First-principles data

Formula; Space group; System; Method; Remark; Result
bare Ge(111), with adatoms and rest atoms (2×2); -; "surface Ge atom (bonded to 4 Ge; level with the surface's top heavy atom; one of 3 alike)"; r2SCAN ΔSCF on r2SCAN+rVV10 geometries; "the real surface's full reconstruction is left out; a 3p hole stands in for the 3d one"; "vacuum-referenced Ge 3d5/2 core-level binding energy calibrated against one experimental peak 33.83 eV; Ge 3d5/2 binding energy shift relative to the substrate peak 0.00 eV; initial-state Ge 3d5/2 chemical shift referenced to the substrate signal 0.10 eV; screening component of the substrate-referenced germanium 3d5/2 binding-energy shift -0.10 eV"
amorphous InGaZnO4; -; O atom (bonded to 1 In and 3 Zn at 1.96 to 2.09 Å), defect-free, quenched sample 5; r2SCAN; "such values missed their lab check; a learned potential made the glass"; "¹⁷O quadrupole coupling C_Q (eQV_zz/h) -2.42 MHz; quadrupolar asymmetry parameter η_Q 0.60"
clean (0001) surface of cobalt; -; "C atom (bonded to O and 2 C, and to Co of the surface; one of 2 alike) of intact adsorbed acetylacetone (enol), coverage 1.19 × 10¹⁴ cm⁻²"; r2SCAN ΔSCF on r2SCAN+rVV10 geometries; its lab check passed, but had no case like this; BE(C 1s) relative to the Fermi edge with single-line experimental calibration 285.33 eV
bare Ru(0001); -; reaction WCl5 → WCl3* + Cl* + Cl* (in which further bonds part too), 1.01 nm² cell; RPBE//r2SCAN+rVV10; "not checked against measurements; other bonds change too"; ΔE, separated reactants → adsorbed products -3.06 eV
the gas-phase dissociative ionization e⁻ + W(vinyl)F5 → W(vinyl)F4⁺ + F + 2 e⁻; -; -; ωB97M-V//ωB97X-D3(BJ); not checked against measurements; 0 K thermochemical limit for the reaction 12.44 eV
gaseous GeMe2Br; -; name: bromodimethylgermanium; ωB97M-V//ωB97X-D3(BJ); -; "contribution of germanium 4p atomic orbitals to the molecular orbital holding the excess electron in the relaxed anion 45 %; contribution of germanium 4s atomic orbitals to the molecular orbital holding the excess electron in the relaxed anion 21 %; contribution of carbon 2p atomic orbitals to the molecular orbital holding the excess electron in the relaxed anion 13 %; contribution of bromine 4p atomic orbitals to the molecular orbital holding the excess electron in the relaxed anion 10 %; contribution of hydrogen 1s atomic orbitals to the molecular orbital holding the excess electron in the relaxed anion 5 %; r_rms (added-electron orbital, anion at its optimized geometry) 2.0 Å"
V_O defect in the interface region of SiO2 on Si(110); -; 0.9 Å into the amorphous SiO2 from interface 2, site bonded to 2 Si, E_F at the VBM of Si, vs. O2 molecules; HISS; "one site in one model; not checked against measurements"; E_form(q = 0) 5.52 eV
the reaction CCHCH2CHCCHCH2CO* → CCHCH2CHCCCH2CO* + H* on Ir(111); -; -; harmonic transition-state theory on r2SCAN+rVV10//rev-vdW-DF2; the same calculation in rev-vdW-DF2 missed its lab check on barriers; "log₁₀ of the forward rate constant k_f (s⁻¹) at 200 °C 7.5; log₁₀ of the forward rate constant k_f (s⁻¹) at 300 °C 8.6; log₁₀ of the forward rate constant k_f (s⁻¹) at 400 °C 9.4; log10 of the backward rate constant in site⁻¹ s⁻¹ at 300 °C and unit coverages 6.6"
rearranged form of fluorinated β-Ga2O3(010), with terminal F and bridging F, after replacing 4.4 O per nm² by 2 F each; -; reaction O(surface) + F2(g) → 2 F(surface) + 1/2 O2(g), in-plane supercell area: 1.37 nm2; r2SCAN+rVV10; "not checked against measurements; a rebuilt layer, which a real surface needn't reach"; mean differential reaction energy over the range from zero to this coverage -4.19 eV
amorphous In2O3; -; "In atom (bonded to 6 O; 3.85 Å from the defect) at an O vacancy holding two H (charge 0; as two H on metals; the missing O was bonded to 4 In; nearest metals In at 2.0 Å, In at 2.1 Å, In at 2.9 Å, In at 3.2 Å and In at 3.6 Å)"; HSE06 on r2SCAN geometries; "such values missed their lab check, which had only other elements; a learned potential made the glass; the structure isn't a minimum in HSE06; the sign means little, as η is near 1"; ¹¹⁵In quadrupolar coupling constant C_Q -148 MHz
gaseous NiCl2(thf); -; name: dichloro(tetrahydrofuran)nickel; binary-encounter-Bethe (BEB) theory on Hartree-Fock orbitals with an ωB97M-V threshold; "not checked against measurements; Hartree-Fock's electronic state may differ from DFT's"; "k_ion (Maxwellian electrons, k_BT = 2 eV) 3e-16 m³/s; k_ion (Maxwellian electrons, k_BT = 3 eV) 2.9e-15 m³/s; k_ion (Maxwellian electrons, k_BT = 5 eV) 2.2e-14 m³/s; k_ion (Maxwellian electrons, k_BT = 10 eV) 1.2e-13 m³/s"
dissociation step *RhH(CO)3 → *RhH(CO)2 + *CO on the (111) facet of Rh; -; -; RPBE//rev-vdW-DF2; -; activation energy (E_a) relative to the adsorbed reactant state 0.26 eV
a-InZnO (In:Zn = 1:1); -; "O vacancy (charge +1; the missing O was bonded to 1 In and 3 Zn; nearest metals In at 1.8 Å, Zn at 1.9 Å, Zn at 2.2 Å, Zn at 2.6 Å and Zn at 3.3 Å)"; LAK on r2SCAN geometries; "not checked against measurements; a learned potential made the glass; it may ionize in a larger cell; this form is never the stable one in HSE06"; "overall ESR hyperfine broadening from In, Ga and H nuclei (standard deviation σ) 380.5 mT; rms EPR linewidth ΔB_rms (whole pattern, In, Ga and H hyperfine structure, top-contributing nucleus left out) 15.0 mT; spin participation ratio (as a fraction of a cell of about 160 atoms) 0.052"
PbS; Fm-3m; cleavage on the (110) plane, with a stepped cut in a cell of 5.98 × 8.45 Å; r2SCAN; "not checked against measurements; may depend on the slab's thickness"; relaxed W_sep (two-surface total, lowest-energy r2SCAN geometry found) 0.644 J m-2
H-covered Si0.5Ge0.5(100)-(2×1) in which both atoms of every dimer carry one H each; -; GeH4 adsorbed, 1.22 nm² slab cell, gas phase at 10 Pa; transition-state theory on optB88-vdW//r2SCAN+rVV10; "not checked against measurements; one random arrangement of the alloy"; log10 of the equilibrium fractional coverage by the intact molecule at 250 °C, ignoring reactions -8.0
an O vacancy in amorphous In-Zn oxide (In:Zn = 1:2); -; Fermi level at the conduction band minimum, against ½O2; HSE06; "a learned potential made the glass; not checked against measurements; some of its traps are shallow in r2SCAN, and may ionise in a larger cell"; formation energy spread (1σ) over sites at charge 0 0.34 eV